Calculated properties

Calculations on V_O in TiN(001)/m-HfO2(010)/TiN(001) with 7.5×10¹⁴ cm⁻² extra O (interface #2, 9.7 Å from the electrode's outermost atomic layer, in the monoclinic phase of HfO2, CN = 4 (Hf), 9.4×10¹³/cm²) with HSE06 hybrid DFT (remark: one site in one model; not checked against measurements) yield a defect formation energy at the electrode Fermi level, referenced to O2 molecules of 6.38 eV, a scavenging energy of this site's O into the electrode onto an inner N site, the displaced N moving towards or into the interface (negative if favorable) of 5.80 eV, an energy change on transferring O from this site to a pre-existing N vacancy in the gate metal (negative if favorable) of 1.63 eV and an E(O moved to nearer interface) − E(O at this site) of 4.11 eV.